Calculated properties

Task: estimate the DFT (PBE) result for cristobalite-type BAsO₄ (at 6 GPa) (remark: doubtful).
Answer: hole mass (harmonic mean over directions) 3.096 m_e

Q: What does DFT (PBEsol) give for cubic Li₄H₃I (Pm3̄m) (remark: doubtful)?
A: The hole mass (harmonic mean over directions) is 0.752 m_e.

Task: estimate the DFT (PBEsol) result for tetragonal CsSnP (P4/nmm).
Answer: hole mass (harmonic mean over directions) 0.890 m_e, shear modulus (Hill average) 7.58 GPa, Young's modulus (Hill average) 18.91 GPa, elastic constant C11 21.09 GPa and elastic constant C12 9.16 GPa

Q: What does PBEsol+D3 give for cristobalite-type BPO₄ (I4̄) (+1% biaxial strain in the (100) plane) (remark: doubtful)?
A: The hole mass (harmonic mean over directions) is 3.863 m_e.